First-principles data

PET-MAD-S 1.6 (machine-learned potential) predicts that triclinic In3TeSeS2 [P1, triclinic] has a ΔE relative to the P-1 ordered structure (80% unlike pairs) of -0.318 meV per atom.